PET-OMat-S (machine-learned potential) run on Hf2RhNiCu2Al2 (P-4m2, #115) (remark: without LO-TO splitting) finished: highest phonon wavenumber at q = 0 (without LO–TO splitting) = 278 cm^-1